Computed values

Calculations on Zn4S3O (P3m1) (+2% biaxial strain in the (0001) plane) with GGA-PBEsol yield a total energy per atom referenced to zero strain of 5.464 meV per atom and a mean biaxial stress (tension positive) of 2.929 GPa.

With PET-MAD-S 1.6 (machine-learned potential), we obtain for BaHg$_{2}$Si$_{2}$Se$_{7}$ (Pc) (+3% equibiaxial strain in (001)) a total energy per atom referenced to zero strain of 4.907 meV per atom and a mean biaxial stress (tension positive) of 0.825 GPa.

With PET-OMAD-S (machine-learned potential), we obtain for ordered Hf$_{1.5}$Zr$_{1.5}$N$_{2}$ (C2/m) (uniaxial [001] strain of +1.5%) a total energy per atom referenced to zero strain of 2.763 meV per atom and an applied uniaxial stress (σ > 0 for tension) of 4.197 GPa.

With GFN1-xTB (tight binding), we obtain for Sn3Ge2Si (Cm) (-3.6% uniaxial strain along [100]) a total energy per atom referenced to zero strain of 8.147 meV per atom and an applied uniaxial stress (σ > 0 for tension) of -2.530 GPa.

With MACE-MPA-0 (machine-learned potential), we obtain for magnesium zinc oxide (MgZn$_{5}$O$_{6}$) (Cm) (uniaxial strain ∥ [100]: -3%, transverse dimensions constant) a total energy per atom referenced to zero strain of 6.491 meV per atom and an applied uniaxial stress (σ > 0 for tension) of -5.672 GPa.

With SevenNet-0 (machine-learned potential), we obtain for ordered ScIn$_{0.5}$Ga$_{0.5}$Se$_{3}$ (R3) (+2% equibiaxial strain in (0001)) a total energy per atom referenced to zero strain of 5.413 meV per atom and a mean biaxial stress (tension positive) of 1.748 GPa.

With GGA-PBE, we obtain for anti-K2NiF4-type Ba$_{4}$Sb$_{2}$O (uniaxial [110] strain of -1.5%) a total energy per atom referenced to zero strain of 1.618 meV per atom and an applied uniaxial stress (σ > 0 for tension) of -0.907 GPa.

With DFT-LDA, we obtain for rock-salt BaTe (uniaxial [001] strain of +2.4%) a total energy per atom referenced to zero strain of 5.272 meV per atom and an applied uniaxial stress (σ > 0 for tension) of 1.780 GPa.

Calculations on Hf3ZrO8 (P-4m2) (-2% biaxial strain in the (100) plane) with r²SCAN yield a total energy per atom referenced to zero strain of 9.564 meV per atom and a mean biaxial stress (tension positive) of -6.884 GPa.

Calculations on high tridymite (SiO$_{2}$) (-1.2% equibiaxial strain in (0001)) with non-SCC DFTB (tight binding) yield a total energy per atom referenced to zero strain of 4.353 meV per atom and a mean biaxial stress (tension positive) of -3.603 GPa.

With CHGNet 0.3.0 (machine-learned potential), we obtain for a two-dimensional structure of ordered GaSe$_{0.5}$S$_{0.5}$ (biaxial in-plane strain ε = +1%) a total energy per atom referenced to zero strain of 0.945 meV per atom and a mean in-plane stress (σ$_{xx}$ + σ$_{yy}$)/2 (negative in compression) of 0.448 N/m.

Calculations on CsRbFe4As4 (Cmmm) (-3.6% biaxial strain in the (100) plane, other dimensions held) with GGA-PBEsol (remark: doubtful: it includes the strain energy of another functional's geometry) yield a total energy per atom referenced to zero strain of -4.529 meV per atom.

Calculations on Sr2RuSnO6 (C2/m, monoclinic) ([010]–[001] shear strain: +3%) with SevenNet-l3i5 (machine-learned potential) yield a total energy per atom referenced to zero strain of 1.353 meV per atom and a σ$_{shear}$ of 1.117 GPa.

With PET-OMat-S (machine-learned potential), we obtain for tantalum titanium nitride (TaTiN$_{2}$) (Imm2) (+1% equibiaxial strain in (010)) a total energy per atom referenced to zero strain of 4.259 meV per atom and a mean biaxial stress (tension positive) of 6.419 GPa.

With MACE-MPA-0 (machine-learned potential), we obtain for KTi2CP (P4mm, tetragonal) (-0.75% biaxial strain parallel to (110)) a total energy per atom referenced to zero strain of 0.802 meV per atom and a mean biaxial stress (tension positive) of -0.793 GPa.

Calculations on ordered W$_{0.5}$Mo$_{0.5}$N (P3m1) (under +1.5% shear between [1$\bar{1}$00] and [11$\bar{2}$0]) with PET-OMAD-S (machine-learned potential) yield a total energy per atom referenced to zero strain of 1.069 meV per atom and a σ$_{shear}$ of 2.345 GPa.

With PET-OMat-S (machine-learned potential), we obtain for the Co-Ni-In compound Co$_{2}$NiIn (I4/mmm) (+2.4% equibiaxial strain in (001)) a total energy per atom referenced to zero strain of 6.526 meV per atom and a mean biaxial stress (tension positive) of 3.016 GPa.

With PET-OMat-S (machine-learned potential), we obtain for Ge3Si5 (Cm) (-0.75% uniaxial strain along [100]) a total energy per atom referenced to zero strain of 0.538 meV per atom and an applied uniaxial stress (σ > 0 for tension) of -1.100 GPa.

With r²SCAN+SOC, we obtain for ordered SnS$_{0.5}$Se$_{0.5}$ (Pmm2) ((001) plane strained biaxially by +2%, remaining dimensions unchanged) a total energy per atom referenced to zero strain of 7.187 meV per atom and a mean biaxial stress (tension positive) of 2.154 GPa.

With SevenNet-0 (machine-learned potential), we obtain for ordered Sn$_{0.25}$Si$_{0.25}$Ge$_{0.5}$O$_{2}$ (P$\bar{1}$) (-0.5% equibiaxial strain in (001)) a total energy per atom referenced to zero strain of 0.567 meV per atom and a mean biaxial stress (tension positive) of -1.839 GPa.

With GGA-PBE, we obtain for chlorargyrite (AgCl) ((110) plane strained biaxially by +3%, remaining dimensions unchanged) a total energy per atom referenced to zero strain of 9.414 meV per atom and a mean biaxial stress (tension positive) of 2.261 GPa.

Calculations on ordered In$_{0.75}$Ga$_{0.25}$As (R3m) (-0.8% equibiaxial strain in (0001)) with DFT-LDA yield a total energy per atom referenced to zero strain of 1.374 meV per atom and a mean biaxial stress (tension positive) of -1.028 GPa.

Calculations on the Sc-Ta-Fe-Pt compound ScTaFe$_{3}$Pt$_{3}$ (P$\bar{4}$m2) (+2% equibiaxial strain in (001)) with PET-OMat-S (machine-learned potential) yield a total energy per atom referenced to zero strain of 6.701 meV per atom and a mean biaxial stress (tension positive) of 3.334 GPa.

Calculations on the Mn-Fe compound MnFe$_{2}$ (Fmmm) ((001) plane strained biaxially by -4.5%, remaining dimensions unchanged) with PET-OMat-S (machine-learned potential) yield a total energy per atom referenced to zero strain of 60.28 meV per atom and a mean biaxial stress (tension positive) of -19.89 GPa.